Computed values

| Formula | System | Functional | Remark | Shortest Cl(adsorbate)–Mo(surface) bond length [angstrom] | Longest adsorbate–surface Cl–Mo bond [angstrom] | Height relative to the topmost heavy atom of the surface before adsorption [angstrom] |
|---|---|---|---|---|---|---|
| clean Mo(110) | Cl atom (bonded to 3 Mo of the surface) of reacted SiMe3Cl (split into C3H9Si (on Mo) and Cl (on Mo)), coverage = 0.89/nm2 | r2SCAN+rVV10 | other products may be lower | 2.51 | 2.58 | 1.9 |